Calculated properties

LDA run on B2 AgSc, (110) face, 7.2 Å film finished: work function φ = 3.20 eV
PBEsol run on SrGa2B2O7 (R32) finished: formation energy per atom = -2.38 eV atom⁻¹
HSE06 run on MoAlN2 (P3m1) finished: computed E_gap = 0.00 eV
LDA run on Ag5Al3, (100) film, about 9 Å thick ({103} on the underlying tetragonal axes) finished: work function φ = 4.44 eV